Within DFT-r2SCAN, Sr4CaPtCd2 (Fmmm) is found to have a V/N of 35.0 A^3/atom.
Ni2 Pa3 S2 (R-3m) was studied in DFT-r2SCAN, where its V/N equals 19.5 A^3/atom.
Within DFT-r2SCAN, F6 Li1 Sc1 Sr1 (C2) is found to have a V/N of 13.6 A^3/atom.
Within DFT-r2SCAN, Cs3 S3 Sb1 (R3c) is found to have a V/N of 39.8 A^3/atom.